Computed values

Formula  System  Method  Ionization energy [eV]
wolframite-type iron(II) tungstate (001)  9.8 Å thick  BEEF-vdW  5.99